DFT results

Crystal	Symmetry	Case	Theory	Remark	Result	experiment
beta-Nb2N	-	(10-11) facet	DFT (r2SCAN)	-	specific surface energy 2.8 J/m^2	-
Mg4ON2	R3m, rhombohedral	-	hybrid DFT (HSE06)	-	calculated bandgap energy 2.2 eV	-
TiCo2Ge	Fm-3m, cubic	(110) facet, slab: large	the study of adsorption in BEEF-vdW (on RPBE's structures)	-	BEEF-vdW ensemble uncertainty in the H adsorption energy 0.06 eV; BEEF-vdW ensemble uncertainty in the N adsorption energy 0.26 eV; spread of the difference between the H* and N* binding energies across the BEEF-vdW ensemble 0.24 eV	-
AgYO2	P63/mmc, hexagonal	-	DFT (r2SCAN)	-	ρ_calc 5.76 g/cm3; energy relative to competing phases -6 meV atom⁻¹; cohesive energy of the solid 5.65 eV per atom	-
CuNdO3	R-3c, rhombohedral	(11-20) facet	r²SCAN+U	-	specific surface energy 1.3 J/m^2	-
Al2Mg2Te2SeS2	P-3m1, trigonal	-	r²SCAN+rVV10	-	ρ_calc 3.74 g/cm3; energy relative to competing phases 12 meV atom⁻¹; cohesive energy of the solid 3.91 eV per atom	-
Co2Mn2GeSi	P21/m, monoclinic	-	DFT (r2SCAN)	-	enthalpy of formation -0.3 eV per atom	-
VZr2CrN4	P63/mmc, hexagonal	(10-10) facet	DFT (r2SCAN)	-	specific surface energy 1.5 J/m^2	-
MgSiO3	P-1, triclinic	-	NEVPT2	-	position of the ³T_2(³F) band of Ni²⁺ 0.87 eV; Ni²⁺ ³T_1(F) absorption band energy 1.55 eV; Ni²⁺ ³A_2 → ³T_1(P) transition energy 3.20 eV	-
Al2CdGeAs4	I-42m, tetragonal	-	r²SCAN+rVV10	-	enthalpy of formation -0.4 eV per atom	-
Ca3LaH9	P3m1	-	DD-r²SCANH with spin-orbit coupling	-	calculated bandgap energy 2.8 eV	-
Ba3SbTe	P3m1, trigonal	-	r²SCAN+rVV10	the magnetic order is undecided	largest atomic magnetic moment 0.08 Bohr magnetons; μ_0M_s 0.05 T	-
GaMg2LiTe4	I-42m, tetragonal	-	r²SCAN+rVV10	-	enthalpy of formation -0.9 eV per atom	-
AlHg2CuTe4	Pmn21, orthorhombic	-	HSE06 with spin-orbit coupling where it matters, averaged at 300 K, over all directions	-	HSE06 mean hole effective mass mh* 0.39 m_0	-
W15Li13N28	R-3, rhombohedral	-	DFT (r2SCAN)	-	volume 10 Å³ per atom	-
Co3Fe13	P4/mmm, tetragonal	(100) facet	DFT (r2SCAN)	-	specific surface energy 2.6 J/m^2	-
thortveitite-type In2Ge2O7	C2/m, monoclinic	-	DFT (r2SCAN)	-	compression modulus 150 GPa	-
Pt6RhGe	Cmcm, orthorhombic	-	DFT (r2SCAN)	-	elastic shear modulus 57 GPa; Young's modulus E 159 GPa	-
Ca2Mo3O8	R-3m	-	hybrid DFT (HSE06)	-	calculated smallest valence-to-conduction band separation at the same k-point 2.17 eV; ρ_calc 5.15 g/cm3; energy relative to competing phases 9 meV atom⁻¹	-
ZnNi2Tb2	Immm, orthorhombic	-	DFT (r2SCAN)	-	elastic shear modulus 33 GPa; Young's modulus E 90 GPa	-
NaTaTe2	P63/mmc	-	the study of doping limits (r²SCAN+rVV10, against HSE06's band edges)	-	EF − EV at the p-type doping limit -1.23 eV; n-type doping limit (E_CBM − EF) 1.12 eV	-
SnTe2	P-3m1	(0001) surface	rev-vdW-DF2	-	specific surface energy 0.3 J/m^2	-
TaCuO3	R-3, rhombohedral	-	DFT (r2SCAN)	-	ρ_calc 8.40 g/cm3; energy relative to competing phases 146 meV atom⁻¹; cohesive energy of the solid 6.25 eV per atom	-
W4VGe2Si	I4/mcm, tetragonal	(112) facet	DFT (r2SCAN)	-	specific surface energy 2.2 J/m^2	-
SiC2	Pna21, orthorhombic	-	GW (G0W0 from r²SCAN)	-	calculated bandgap energy 3.3 eV	-
Ga2Y2SrO5S2	I4/mmm, tetragonal	-	DD-RSH-CAM with spin-orbit coupling	-	calculated bandgap energy 4.0 eV	-
π-GeS	-	-	r²SCAN+rVV10	-	compression modulus 28 GPa	GeS (alpha-SnS type, Pnma): bulk modulus 40.7 GPa
Ti4Sc5N6	P-1, triclinic	-	DFT (r2SCAN)	-	calculated bandgap energy 0.0 eV	-
SnCs2Se2S	C2/m, monoclinic	-	hybrid DFT (HSE06)	-	calculated bandgap energy 3.0 eV	-
AgCd2AlS4	I-42m	-	DFT (r2SCAN)	-	ρ_calc 4.35 g/cm3; energy relative to competing phases 0 meV atom⁻¹; cohesive energy of the solid 3.41 eV per atom	-
V2S3	P21/m, monoclinic	-	DFT (r2SCAN)	-	largest atomic magnetic moment 1.62 Bohr magnetons; μ_0M_s 0.00 T; lowest energy among non-FM spin configurations, referenced to FM -26 meV per magnetic atom	-
SnBe2GeP4	I-4, tetragonal	-	r²SCAN+rVV10	-	ρ_calc 3.73 g/cm3; energy relative to competing phases 12 meV atom⁻¹; cohesive energy of the solid 4.00 eV per atom	-